{"compound": "amorphous 4:1:1 indium-gallium-zinc oxide", "system": "In atom (bonded to 5 O; 2.66 Å from the defect) at interstitial H (charge -1; as a hydroxyl; nearest metals Ga at 2.4 Å, In at 2.7 Å, In at 2.7 Å, In at 2.9 Å and In at 3.1 Å)", "method": "LAK on r2SCAN geometries", "remark": "such values missed their lab check, which had only other elements; a learned potential made the glass; metals trap two of the electrons, and in HSE06 such forms are almost never as stable as charge +1; includes a lasting rearrangement of the glass", "¹¹⁵In NQCC (C_Q) [MHz]": 370}
{"compound": "amorphous AlF3", "system": "ligand transfer F* + Sn(acac)2 → acac* + SnF(acac), which hands acac to a top Al atom (originally bonded to 5 F), surface area of 1.39 nm² per cell", "method": "rev-vdW-DF2//r2SCAN+rVV10", "remark": "r2SCAN+rVV10 missed its lab check on barriers; a higher saddle may lie on the way; a lower path may exist; a more strongly bound state lies off this path; one site of one small amorphous model; the barrier may be largely the molecule's release from another site; the saddle may be that of another motion", "overall activation energy with desorption included, taken as the largest climb from any state to a later one [eV]": 2.23}
{"compound": "wurtzite AlN", "space_group": "P63mc", "system": "Sb on N's site, charge +1, spin 1/2, about C3v symmetry, nucleus: N with 4 Al at 1.87 to 1.92 Å, 3.29 Å from the atom with the most spin, mean of 3 alike", "method": "PBEsol on HSE06 geometries", "¹⁴N Fermi contact hyperfine constant [MHz]": 5.16, "dipolar hyperfine coupling T of ¹⁴N (A∥ = A_iso + 2T) [MHz]": 2.06, "quadrupolar coupling constant C_Q for nitrogen-14 [MHz]": 0.41, "Voronoi spin population of the atom [electrons]": 0.042}
{"compound": "bare monoclinic HfO2(001)", "system": "Mo atom (bonded to 6 F, and to O of the surface) of intact adsorbed MoF6, coverage 0.95 per nm²", "method": "HSE06 ΔSCF on r2SCAN+rVV10 geometries", "remark": "its lab check passed, but had no case like this; the surface is metastable, as it has a lower form; partly dissociated, with a bond stretched by over 18%; its calibration, in a metal, may not carry over; at best metastable, as a reacted form is lower; a bond of the surface opens; less sure, as electrons probably drifted into a level that the hole pulls down; functionals disagree widely; less sure for a transition metal in a compound", "BE(Mo 3d5/2) relative to E_vac of the surface prior to adsorption (single-line experimental calibration) [eV]": 241.36}
{"compound": "rutile (titanium dioxide)", "system": "silver-on-titanium substitution, charge -2, spin 1/2, about C2h symmetry, nucleus: Ti with 6 O at 1.81 to 2.03 Å, 2.95 Å from the atom with the most spin, mean of 2 alike", "method": "r2SCAN on HSE06 geometries", "remark": "not checked against measurements", "nuclear quadrupole coupling constant C_Q of ⁴⁷Ti [MHz]": 29.0}
{"compound": "2H-WSe2", "space_group": "P63/mmc", "system": "O on Se's site next to P on Se's site, 2H polytype, at the measured lattice, charge -1, C3v symmetry, atom: the defect's O, with 3 W as neighbours", "method": "r²SCAN", "highest local vibrational mode (LVM) frequency with only this atom allowed to move [cm-1]": 531, "Einstein wavenumber along the intermediate principal axis (all other atoms fixed) [cm-1]": 470, "lowest vibrational wavenumber from the single-atom partial Hessian (all other atoms frozen) [cm-1]": 467}
{"compound": "wurtzite GaN", "space_group": "P63mc", "system": "Li on Ga's site next to Mg on Ga's site, charge -1, spin 1, about Cs symmetry, nucleus: N with 3 Ga at 1.96 Å and 1 Li at 2.27 Å, 3.55 Å from the atom with the most spin", "method": "DD-PBE0 on HSE06 geometries", "¹⁴N Fermi contact hyperfine constant [MHz]": 11.7, "dipolar hyperfine coupling T of ¹⁴N (A∥ = A_iso + 2T) [MHz]": 17.0, "quadrupolar coupling constant C_Q for nitrogen-14 [MHz]": 3.99, "Voronoi spin population of the atom [electrons]": 0.729}
{"compound": "Si(100)(2×1)-Cl, one Cl atop each dimer atom", "system": "etch step (*Si)2(*SiCl)SiCl + Cl(g) → (*Si)2SiCl2 + *SiCl• (Cl• breaking the Si-Si dimer bond; biaxially strained by +2%), surface area of 1.23 nm² per cell", "method": "HSE06-D3(BJ)//r2SCAN+rVV10", "remark": "not checked against measurements; without the halogen atom's spin-orbit coupling", "ΔE_ads before reaction (negative if bound) [eV]": -0.23, "reaction energy with the separated reactants as the zero of energy [eV]": -1.79}
{"compound": "SiHCl2 adsorbed on Si-terminated TaSi2(10-12) precovered with 17.7 Ta per nm²", "system": "1.53 nm² cell", "method": "rev-vdW-DF2", "remark": "this method missed its lab check on clean surfaces; an adsorbed state may be short-lived; the layer has a lower arrangement that the search missed", "formation energy w.r.t. HCl(g) + SiH4(g) + H2(g) [eV]": -4.03}
{"compound": "interstitial-type O defect near the boundary of non-crystalline Al2O3 on non-crystalline SiO2", "system": "host: amorphous Al2O3, depth from interface 1: 2.6 Å, coordination at charge +1: 1 Al + 1 Si, at charge -2: 1 Al + 1 Si", "method": "HSE06", "remark": "one site in one model; a metastable level; the glass itself may hold the carrier; includes a wider rearrangement of the stack; the defect moves or rebonds away from this site; not converged with the cell's size; its depth differs with its charge; this method missed its lab check", "E_t − E_v (0/-1), a-Al2O3 [eV]": 0.86, "E_CBM(a-Al2O3) − ε(0/-1) [eV]": 4.57, "E_t − E_v (0/-1), a-SiO2 [eV]": 1.38, "E_CBM(a-SiO2) − ε(0/-1) [eV]": 6.09}
{"compound": "chlorine-passivated germanium (001) surface with 2×1 periodicity", "system": "reaction Ge2H6(g) + Cl* → GeH3* + GeH3Cl(g) (exchange with a surface group; the two bonds swap partners) at a surface Sn atom next to Ge, A = 2.56 nm² per surface cell", "method": "HSE06-D3(BJ)//r2SCAN+rVV10", "remark": "not checked against measurements; other bonds change too", "E_a from the adsorbed state [eV]": 1.71, "apparent barrier referenced to separated reactants [eV]": 1.29, "reverse activation energy from the adsorbed products [eV]": 1.92, "overall reaction barrier, maximum energy rise from any state to a subsequent state, including product desorption [eV]": 1.71}
{"compound": "amorphous InGaZnO4 of low density (5.24 g/cm³)", "system": "O atom (bonded to 1 In and 2 Ga; 3.00 Å from the defect) at an O vacancy with one H 2.1 Å away (charge -1; as H on metal; the missing O was bonded to 2 Ga and 1 Zn; the metals nearest to the vacant site are Ga at 1.4 Å, Ga at 1.4 Å, Zn at 1.9 Å, Ga at 3.8 Å and In at 3.8 Å)", "method": "LAK on r2SCAN geometries", "remark": "such values missed their lab check; a learned potential made the glass; metals trap two of the electrons, and in HSE06 such forms are almost never as stable as charge +1", "C_Q(¹⁷O) [MHz]": 3.90}
{"compound": "a single Mn adatom on Ag(110)", "method": "transition-state theory on PBEsol with r2SCAN+rVV10's prefactor", "remark": "the same calculation in r2SCAN+rVV10 missed its lab check on barriers", "per-path rate constant for hopping in the direction with the second-lowest barrier at 25 °C [s⁻¹]": 2.7e-07, "per-path rate constant for hopping in the direction with the second-lowest barrier at 100 °C [s⁻¹]": 0.0018, "per-path rate constant for hopping in the direction with the second-lowest barrier at 250 °C [s⁻¹]": 41, "per-path rate constant for hopping in the direction with the second-lowest barrier at 400 °C [s⁻¹]": 11000}
{"compound": "amorphous 3:2:1 indium-gallium-zinc oxide", "system": "O atom (bonded to 2 In, 1 Ga and 1 Zn; 3.66 Å from the defect) at interstitial H (charge +1; as a hydroxyl; nearest metals Zn at 2.3 Å, Ga at 2.4 Å, In at 2.6 Å, Ga at 3.0 Å and In at 3.0 Å)", "method": "r²SCAN", "remark": "such values missed their lab check; a learned potential made the glass", "C_Q(¹⁷O) [MHz]": -2.56, "quadrupolar asymmetry parameter η_Q": 0.67}
{"compound": "amorphous 3:1:2 indium-gallium-zinc oxide", "system": "O atom (bonded to 3 In and 1 Zn; 3.81 Å from the defect) at interstitial H (charge -1; as a hydroxyl; nearest metals Ga at 2.3 Å, Zn at 2.5 Å, In at 2.6 Å, In at 2.8 Å and Zn at 2.8 Å)", "method": "LAK on r2SCAN geometries", "remark": "such values missed their lab check; a learned potential made the glass; it may ionize in a larger cell; metals trap two of the electrons, and in HSE06 such forms are almost never as stable as charge +1", "C_Q(¹⁷O) [MHz]": -1.90}
{"compound": "H3PO4-mediated Si–N bond cleavage in the Si(NH2)3-NH2 cluster model of SiN_x in water", "system": "4 extra explicit H2O, [etchant] = 1 M, associative pathway", "method": "LC-ωPBE-D3(BJ)/SMD//B3LYP-D4", "remark": "this method missed its lab check; ωB97M-V's Si-N barriers are far below those from measured etch rates", "ΔG‡ at 25 °C (maximum rise in G from the reactants or any prior minimum) [kJ/mol]": 56.7, "log10 of the pseudo-first-order Eyring rate constant per bond in s⁻¹ at 25 °C and 1 mol/L etchant": 2.9}
{"compound": "reaction Ru(CH2CHCHCH2)(PhEt)* → Ru(CH2CHCHCH2)* + PhEt* on Ru(10-15) precovered with 11.8 H per nm²", "system": "1.69 nm² cell, PhEt: ethylbenzene", "method": "RPBE//rev-vdW-DF2", "remark": "an adsorbate's ring lies on the surface, and has nearly left its metal", "forward barrier E_a,fwd, referenced to the adsorbed reactant [eV]": 0.15}
{"compound": "entrance-channel complex of the gas-phase Pt(CH3)2(CO) + HBr → PtH(CH3)2Br(CO) oxidative addition", "system": "in the singlet electronic state", "method": "ωB97X-D3(BJ)", "entropy minus the summed entropies of the isolated reactants, all at 1 bar and 298 K [J/(mol K)]": -140.8, "sum of Hirshfeld charges on the atoms of the first reactant [e]": -0.19}
{"compound": "first transition state in the aqueous cleavage of the Si-C bond of Si(OH)-CH2 at a corner of the cage Si4(CH2)6, whose other corners bear H (a cluster model of SiC) by acid hydrolysis with H3O⁺", "system": "3 further explicit waters, etchant at 1 mol/L, dissociative path; at this point: Si-C breaks and 3 H transfers", "method": "B3LYP-D4/C-PCM", "interatomic distance r(Si-C) for the bond to the departing group [Å]": 2.025, "imaginary frequency (absolute value) [cm-1]": 147}
{"compound": "V_N near the SiO2/GaN(1-100) interface", "system": "1.7 Å into the GaN from interface 1, site bonded to 4 Ga", "method": "HSE06", "remark": "one site in one model", "net spin magnetic moment in charge state -1 [Bohr magnetons]": 0.00, "smallest Ga-Ga interatomic distance across the vacant site (charge state -1) [Å]": 2.63}
{"compound": "amorphous 1:1:4 indium-gallium-zinc oxide", "system": "O atom (bonded to 1 In and 3 Zn; 3.38 Å from the defect) at interstitial H (charge +1; as a hydroxyl; nearest metals Zn at 2.4 Å, Zn at 2.4 Å, Zn at 2.4 Å, Zn at 2.6 Å and In at 2.7 Å)", "method": "LAK on r2SCAN geometries", "remark": "such values missed their lab check; a learned potential made the glass; includes a lasting rearrangement of the glass; the sign means little, as η is near 1", "C_Q(¹⁷O) [MHz]": 1.55}
{"compound": "Co(CO)3(NO) adsorbed on N-precovered (5.4 nm⁻²) Si-terminated CoSi2(111)", "system": "in-plane cell area 1.12 nm²", "method": "RPBE//rev-vdW-DF2", "remark": "the same calculation in rev-vdW-DF2 missed its lab check on clean surfaces; the surface itself rearranges; the layer rearranges into a higher form than its reference, and a lower one may exist; the layer has a lower arrangement that the search missed; may include a further rebuilding of the surface; the layer is metastable", "binding energy to the surface (negative if bound) [eV]": -0.17}
{"compound": "zirconium diboride", "space_group": "P6/mmm, no. 191", "system": "palladium diffusing interstitially", "method": "PBEsol on r2SCAN geometries", "remark": "not checked against measurements; may not be converged with the cell's size", "solution energy at the highest saddle point, relative to bulk Pd [eV]": 10.91}
{"compound": "tantalum diboride", "space_group": "P6/mmm, no. 191", "system": "niobium at an interstitial site", "method": "RPBE on r2SCAN geometries", "remark": "not checked against measurements; it pushes an atom of Ta off its site", "E_sol(Nb) vs. bulk Nb [eV]": 10.49}